Computed values

According to r²SCAN, a substitutional carbon impurity at the nitrogen site (next to 4 Hf and 2 Zr) in HfZrN in Cmmm (site fraction 1/8) has a N(E) within ~0.4 eV of EF of 0.430 states/eV per atom.

According to PBE, Hf2GeSi3 in C2 has a N(E) within ~0.4 eV of EF of 0.309 states/eV per atom.

At the rev-vdW-DF2 level, a sheet of LaTe3 shows a N(E) within ~0.4 eV of EF of 0.680 states/eV per atom.

At the PBE level, Ti3TaNb2C6 in P2/m shows a N(E) within ~0.4 eV of EF of 0.302 states/eV per atom.

At the rev-vdW-DF2 level, Pd substituting for Rh in Li2RhPtGa4 in R-3m (under +2% of biaxial strain in the (0001) plane ({111} on the underlying cubic axes), 25% Pd) shows a N(E) within ~0.4 eV of EF of 0.306 states/eV per atom.

At the PBE level, a neutral Fe vacancy in Fe in I4/mmm (32-atom cell) shows a N(E) within ~0.4 eV of EF of 1.265 states/eV per atom, a spin polarisation in the vicinity of the Fermi level of 0.00 %, a total magnetization of the cell of 2.618 μ_B and a largest atomic spin magnetic moment of 2.029 μ_B.

At the r²SCAN level, a neutral titanium-site vacancy in HfTi2N3 in P-3m1 (24-atom simulation cell) shows a N(E) within ~0.4 eV of EF of 0.326 states/eV per atom.

According to r²SCAN, a neutral copper-site vacancy (site 1 of 2) in famatinite Cu3SbS4 (32-atom simulation cell) has a N(E) within ~0.4 eV of EF of 0.225 states/eV per atom.

At the LDA level, a neutral iodine-site vacancy in LaIBr in P-6m2 (24-atom simulation cell) (remark: doubtful) shows a N(E) within ~0.4 eV of EF of 0.908 states/eV per atom.

At the r²SCAN level, a neutral tantalum self-interstitial in Hf3TaSe7Te in P3m1 (36-atom simulation cell) shows a N(E) within ~0.4 eV of EF of 0.392 states/eV per atom.

According to PBEsol, SrCa7 in P-6m2 (remark: doubtful) has a N(E) within ~0.4 eV of EF of 1.313 states/eV per atom.

According to r²SCAN, TiMoCN in P3m1 has a N(E) within ~0.4 eV of EF of 0.473 states/eV per atom.